Simulation summary

| Compound | Symmetry | Functional | Result |
|---|---|---|---|
| VNi$_{14}$Sb | P4/mmm | r²SCAN | nearest neighbours (Ni–Ni) 2.43 Å; nearest neighbours (Ni–Sb) 2.52 Å; nearest neighbours (V–Ni) 2.52 Å |
| Mg$_8$Ag$_6$Al | R$\bar{3}$ | r²SCAN | interband ε2 (3 eV) 9.5; interband ε2 (5 eV) 2.4 |
| Ti2Ta2C3 | C2/m | r²SCAN | states at the Fermi level 0.29 per eV per atom |
| CaRhSn | P$\bar{6}$2m | r²SCAN | volume 21.4 Å³ per atom |
| ScNi2Si2 | P4/nmm | r²SCAN | resistivity times mean free path along worst axis 16.1 ×10⁻¹⁶ Ω m² |
| Sc$_5$As$_2$Se | Pnma | r²SCAN | electrons outside the atoms per formula unit 0.25 |
| Y2Sc2Si2O | I4/mmm | r²SCAN | field gradient Vzz (Y) 1.03 ×10²¹ V/m²; field gradient's asymmetry (Y) 0.00; field gradient Vzz (Sc) -3.67 ×10²¹ V/m²; field gradient's asymmetry (Sc) 0.18; quadrupole coupling size (Sc) 19.5 MHz; highest NQR line (Sc) 4.17 MHz |
| K$_2$ReF$_6$ | P$\bar{3}$m1 | r²SCAN | mean Bader charge (K) 0.92 e; mean Bader charge (Re) 2.51 e; mean Bader charge (F) -0.72 e |
| Cs2RbTl2Br7 | I4/mmm | r2SCAN+rVV10 | absorption of a small sphere in water (400 to 700 nm) 7.3 μm²/μm³; absorption of a small sphere in water (700 to 1350 nm) 16 μm²/μm³ |
| MnNb$_4$O$_{12}$ | P1 | r2SCAN+U | mean Bader basin volume (Mn) 6.7 Å³; mean Bader basin volume (Nb) 9.3 Å³; mean Bader basin volume (O) 14.0 Å³ |
| Mn$_3$Sb(PO$_4$)$_4$ | Cm | r2SCAN+U | mean Bader basin volume (Mn) 9.4 Å³; mean Bader basin volume (Sb) 12.6 Å³; mean Bader basin volume (P) 2.8 Å³; mean Bader basin volume (O) 15.0 Å³ |
| LaZnAlGe$_2$ | P3m1 | r²SCAN | wavelength (dip in reflectance) 650 nm; reflectance (dip in reflectance) 46 % |
| RbAgHgSe$_2$ | C2/m | r2SCAN+rVV10 | formation energy -0.59 eV per atom |
| CaInGa$_4$ | P6/mmm | r²SCAN | mean Bader charge (Ca) 1.35 e; mean Bader charge (In) 0.12 e; mean Bader charge (Ga) -0.37 e |
| Ti4SnC2Sb | P-6m2 | r²SCAN | formation energy -0.78 eV per atom |
| Yb | Im-3m | r²SCAN | interband ε2 (3 eV) 5.6; interband ε2 (5 eV) 2.3 |